First-principles data

When 2H-silicon carbide (started as wurtzite) is calculated with PBEsol, the relative energy E_rel (reference: R3m structure) is 3.20 meV/atom.

When SiSn (#186) (started as P63mc (form 2)) is calculated with r²SCAN (remark: doubtful: it includes the strain energy of another functional's geometry), the relative energy E_rel (reference: R3m structure) is 2.52 meV/atom.

We ran PBE on ZnS (P63/mmc) and found that its relative energy E_rel (reference: R3m structure) is 337.8 meV/atom.

When BiSb (bismuth antimonide) (#225) is calculated with rSCAN (remark: doubtful: it includes the strain energy of another functional's geometry), the relative energy E_rel (reference: R3m structure) is 71.24 meV/atom.

We ran AM05 on Pb₂SSe (#123) (remark: doubtful: it includes the strain energy of another functional's geometry) and found that its relative energy E_rel (reference: R3m structure) is -193.1 meV/atom.